Simulation summary

crystal; space group; case; method; remark; result
AgTl2CrCl6; C2/m; In_Tl, sublattice concentration 1/8; PBEsol+DMFT; -; "largest persistent d-electron local moment in the paramagnet 3.102 Bohr magnetons; largest equal-time local magnetic moment of any d shell 3.261 Bohr magnetons"
Ba4MnNi3As4N2; P1; -; GGA-PBEsol; -; volume per atom 20 Å³/atom
SnGeSiC7; Cm; -; GGA-PBEsol; -; enthalpy of mixing ΔH_mix from the Cm end members SnGeSi8 and SnGeC8 -100.7 meV per atom
YC; C2/m; V_Y^× (5-fold site), supercell of 24 atoms; r²SCAN; -; electronic density of states near the Fermi level (within about 0.4 eV) 0.488 states/eV per atom
TlBr; P6_3/mmc; Pb_Tl, sublattice concentration 1/18; HSE; doubtful: it includes the strain energy of another functional's geometry; ΔE_sub 1.5 eV
Ir3Te2; R32; -; OFR2; -; electronic density of states near the Fermi level (within about 0.4 eV) 0.785 states/eV per atom
YZnPS; R-3m; 2D sheet, number of layers: 2; HSE06+D3; -; "computed smallest direct gap 2.010 eV; directionally averaged hole effective mass (harmonic mean) 0.229 m0"
RhAl5; I4/mcm; -; DFT-LDA; -; electronic density of states near the Fermi level (within about 0.4 eV) 0.338 states/eV per atom
(1 0 0) TiNiAs surface; Pnma; 12.3 Å thick layer; MS1; -; E_vac − EF 3.1 eV
rock-salt ZnO; Fm-3m; Fe_Zn, sublattice concentration 1/16; GGA-PBEsol; doubtful: the moment doesn't fit the electron count, so bands are partly filled on this k-mesh; "total magnetization of the cell 4.406 Bohr magnetons; maximum local spin moment 3.618 Bohr magnetons"
BaTeSe; Imm2; Se_Te^× (4-fold site), 36-atom supercell, elemental reference states; GGA-PBEsol; doubtful: it relaxed to a cell whose proportions differ from the given one's by over 8%; E_form 0.1 eV
Hf2VZn; P4/mmm; -; HSE; -; computed Eg 0.0 eV
Ga3Al10Zn2P6As9; Cm; distant dopant pair; r²SCAN; -; "computed maximum gap around the Fermi energy 1.703 eV; computed energy of the lowest unoccupied state relative to the highest occupied state 0.000 eV"
Zr6Fe7; R-3m; -; DFT-LDA; doubtful: it includes the strain energy of another functional's geometry; formation enthalpy -0.2 eV atom⁻¹
Ba2LaTi2O7; I4/mmm; -; GGA-PBEsol; -; "length of lattice vector a 3.951 Å; lattice constant c 20.92 Å"
(1 0 0) BaAl2Te4 surface; P4/nbm; 16.9 Å thick layer; HSE; -; electron affinity χ 3.5 eV
(11-20) BaFeO6I surface; P312; 7.9 Å thick layer; GGA-PBEsol; not the ground state; ionization energy 5.4 eV
SrMg5; P6/mmm; -; r²SCAN; -; electronic density of states near the Fermi level (within about 0.4 eV) 0.513 states/eV per atom
IrPdNi2Si2; P4mm; -; HISS; -; electronic density of states near the Fermi level (within about 0.4 eV) 0.245 states/eV per atom
(0 0 1) Au3Ag4In2 surface; C2/m; 8.2 Å thick layer; HSE; doubtful: it includes the strain energy of another functional's geometry; specific surface energy 1.0 J/m²
CoAl5; P-3m1; -; EAM (force field); -; "elastic stiffness c44 30.53 GPa; polycrystalline Poisson's ratio ν (Hill average) 0.310; speed of sound (longitudinal, polycrystalline) 5.920 km s⁻¹; speed of sound (shear waves, polycrystal) 3.104 km s⁻¹; Debye temperature from elastic wave velocities 413.1 K"
Al4N3P; Pm; Sb_P, sublattice concentration 1/4; HSE; -; "length of lattice vector a 5.324 Å; b 3.301 Å; lattice constant c 5.808 Å; average of the 4 shortest interatomic distances from the doping site 2.443 Å; change in average atomic volume 2.596 %"
Ca3ZnO4; Pmn2_1; V_O^× (site 2 of 3), 32-atom supercell, elemental reference states; r2SCAN-L; doubtful: it includes the strain energy of another functional's geometry; E_form 5.3 eV
In6AlSb7; I-4m2; V_In^× (site 2 of 3), supercell of 28 atoms; r²SCAN; -; "mean outward displacement of first-shell atoms from the defect site -0.285 Å; largest displacement magnitude among host-lattice atoms 0.308 Å"
ScZr4N; P-1; V_N^×, 36-atom supercell, elemental reference states; PET-OMAD-S (machine-learned potential); -; E_form 4.3 eV
Ti8O15; P-1; N substituting for O (site 14 of 15), 1 in 30; HSE; -; "total magnetization of the cell 3 Bohr magnetons; maximum local spin moment 0.519 Bohr magnetons"
Cu4Ga3AlO8; P2/m; Pb_Cu (site 1 of 2), sublattice concentration 1/8; HSE; doubtful: it includes the strain energy of another functional's geometry; ΔE_sub 2.0 eV
InSb2Te4; -; V_In^× in a sheet, 28-atom supercell, elemental reference states; GGA-PBEsol; doubtful; E_form 0.3 eV
(1 0 0) GaB2As2Sb surface; Imm2; 5.3 Å thick layer; r²SCAN; -; E_vac − EF 5.1 eV
CaCu4In8; C2/m; Cu_In^× (10-fold site), supercell of 26 atoms; r²SCAN; -; "mean outward displacement of first-shell atoms from the defect site -0.136 Å; largest displacement magnitude among host-lattice atoms 0.349 Å"
Cr3C; Pnma; (010) surface, 16.5 Å film; PET-OMat-S (machine-learned potential); -; specific surface energy 3.2 J/m²
DyCuSn; P6_3mc; -; GGA-PBEsol; -; "length of lattice vector a 4.484 Å; lattice constant c 7.246 Å; mass per unit volume 9.075 g cm⁻³; average nearest-neighbour interatomic distance 2.746 Å; separation of the closest pair of atoms 2.661 Å"